When a lattice Ga atom given an initial recoil energy in cubic gallium phosphide [F-43m, No. 216] (E_PKA = 18.8 eV, single run, coordination 4 P, 144-atom box, 0 K, recoil angle ≈3° to [100] and 53° to a PKA-to-neighbor bond vector, impact parameter b = 1.8 Å for P 4.2 Å ahead) is calculated with PBEsol on r²SCAN geometries (remark: not checked against measurements), the trajectory's peak potential energy above that of the defect-free crystal is 12.34 eV.